Computed values

| Formula | Symmetry | Theory | Remark | Volume [Å³/atom] |
|---|---|---|---|---|
| V2Pd5Au | I4/mmm | r²SCAN | not the ground state | 15.0 |